{"compound": "beta-Si₃N₄", "system": "Nb replacing Si (Nb_Si), spin-polarized, total moment 0 μB at charge state +1 and 1 μB at charge state 0", "method": "HSE", "remark": "such energies were too low in their lab check", "vertical emission energy if radiative (electron capture at charge +1) [eV]": 2.50, "vertical photoionization energy (electron release from charge 0) [eV]": 3.93, "vertical emission energy if radiative (hole capture at charge 0) [eV]": 1.83, "vertical photoionization energy (hole release from charge +1) [eV]": 3.26}
{"compound": "monoclinic HfO₂", "system": "Sn replacing Hf (Sn_Hf), spin-polarized, total moment 0 μB at charge state 0 and 1 μB at charge state -1", "method": "DD-r²SCAN", "remark": "one charge is never the lowest (negative U); the host also self-traps holes; such values missed their lab check", "vertical emission energy if radiative (hole capture at charge -1) [eV]": 3.90}
{"compound": "β-Ga₂O₃", "space_group": "No. 12", "system": "Mg replacing Ga (Mg_Ga), at the Ga site with 6 O neighbors (average distance 2.00 Å), spin moment 1 μB in the 0 charge state and 0 μB in the -1 charge state", "method": "HISS", "remark": "this level is far from its measurements; such values missed their lab check", "vertical emission energy if radiative (electron capture at charge 0) [eV]": 2.42, "vertical photoionization energy (electron release from charge -1) [eV]": 5.33}
{"compound": "sapphire (Al₂O₃)", "system": "P replacing O (P_O), spin-polarized, total moment 0 μB at charge state +1 and 1 μB at charge state 0", "method": "HISS", "remark": "a lower electronic state was found; such values missed their lab check", "vertical emission energy if radiative (electron capture at charge +1) [eV]": 1.70, "vertical photoionization energy (electron release from charge 0) [eV]": 7.29, "vertical emission energy if radiative (hole capture at charge 0) [eV]": 2.16, "vertical photoionization energy (hole release from charge +1) [eV]": 7.75}
{"compound": "α-quartz SiO₂", "system": "S replacing O (S_O), spin-polarized, total moment 1 μB at charge state +1 and 0 μB at charge state 0", "method": "HISS", "remark": "such values missed their lab check", "vertical emission energy if radiative (electron capture at charge +1) [eV]": 5.58, "vertical photoionization energy (electron release from charge 0) [eV]": 7.88, "vertical emission energy if radiative (hole capture at charge 0) [eV]": 1.10, "vertical photoionization energy (hole release from charge +1) [eV]": 3.40}
{"compound": "Si", "system": "Zn on a lattice site (Zn_Si), spin-polarized, total moment 2 μB at charge state 0 and 1 μB at charge state -1", "method": "DD-r²SCAN", "remark": "the spin is unsure; such values missed their lab check", "vertical emission energy if radiative (electron capture at charge 0) [eV]": 0.74, "vertical photoionization energy (hole release from charge 0) [eV]": 0.41}
{"compound": "tetragonal GeO₂", "system": "Ti replacing Ge (Ti_Ge), spin-polarized, total moment 0 μB at charge state 0 and 1 μB at charge state -1", "method": "HISS", "remark": "such values missed their lab check", "vertical emission energy if radiative (electron capture at charge 0) [eV]": 0.24, "vertical photoionization energy (electron release from charge -1) [eV]": 2.15, "vertical emission energy if radiative (hole capture at charge -1) [eV]": 2.88, "vertical photoionization energy (hole release from charge 0) [eV]": 4.80}
{"compound": "4H-SiC", "system": "interstitial Rh atom (Rhᵢ), spin-polarized, total moment 1 μB at charge state +2 and 2 μB at charge state +1", "method": "HSE", "remark": "the spin is unsure; such energies were too low in their lab check", "vertical emission energy if radiative (electron capture at charge +2) [eV]": 1.60, "vertical photoionization energy (electron release from charge +1) [eV]": 2.47, "vertical emission energy if radiative (hole capture at charge +1) [eV]": 0.67, "vertical photoionization energy (hole release from charge +2) [eV]": 1.54}